Simulation summary

Formula	Case	Method	Remark	Result
amorphous Ga-Zn oxide (Ga:Zn = 1:5)	O atom (neighbours Zn at 1.82 Å (which has 3 O), Zn at 1.94 Å (4 O), Zn at 1.94 Å (4 O); 3.07 Å from the defect) at an O vacancy holding one H (charge 0; as H on metal; the missing O was bonded to 1 Ga and 3 Zn; nearest metals Ga at 1.7 Å, Zn at 2.1 Å, Zn at 2.1 Å, Zn at 2.5 Å and Ga at 3.2 Å)	HSE06 on r2SCAN geometries	not checked against measurements; a learned potential made the glass; this form is never the stable one in HSE06	contact hyperfine parameter for O-17 -32.5 MHz; ¹⁷O hyperfine principal value (smallest in magnitude) -23.4 MHz; intermediate-magnitude principal value of the ¹⁷O hyperfine tensor -23.5 MHz; ¹⁷O hyperfine principal value (largest in magnitude) -50.5 MHz
dissociation step *HCOOH → *HCO + *OH on the (110) facet of Mo	-	optB88-vdW//rev-vdW-DF2	the same calculation in rev-vdW-DF2 missed its lab check	transition-state energy relative to the adsorbed reactant 0.22 eV; saddle-point energy with respect to the gaseous reactant -1.50 eV
gaseous cyclopentanone	-	CCSD(T)//ωB97X-D3(BJ)	-	vertical ionization potential 9.42 eV; adiabatic IP 9.25 eV
a-InGaZnO4	O atom (bonded to 2 In and 2 Zn; 3.32 Å from the defect) at interstitial H (charge -1; as a hydroxyl; nearest metals Ga at 2.5 Å, Ga at 2.5 Å, Ga at 2.8 Å, Ga at 2.9 Å and In at 3.0 Å)	LAK on r2SCAN geometries	such values missed their lab check; a learned potential made the glass; metals trap two of the electrons, and in HSE06 such forms are almost never as stable as charge +1; includes a lasting rearrangement of the glass	¹⁷O quadrupole coupling C_Q (eQV_zz/h) 2.00 MHz